DFT results

With PBE0, we obtain for ZrSiC$_{2}$ (space group P3m1) ((0001) plane strained biaxially by -1.5%) a calculated direct band gap of 1.838 eV.
Calculations on 3C-silicon carbide (space group F$\bar{4}$3m) (+2% strain along the [110] axis, no transverse cell relaxation) with PBE0 yield a calculated direct band gap of 6.277 eV. Experiment gives unstrained SiC (cubic, F-43m) a smallest direct gap of 6.0 eV (300 K).